First-principles data

formula, symmetry, functional, result
trigonal GST-427, -, r2SCAN+D4, bulk modulus K 37 GPa
(0001)-oriented Th2SeI2 surface, R-3m, r2SCAN+D4, γ_surf 0.1 J m-2